DFT results

- MgPd (100) (Pm-3m)/6H SiC (10-10) interface: r2SCAN+rVV10 with HSE06 band edges (remark: this method failed a lab check: a barrier's change between two metals on one substrate) n-SBH 1.52 eV, p-SBH 1.40 eV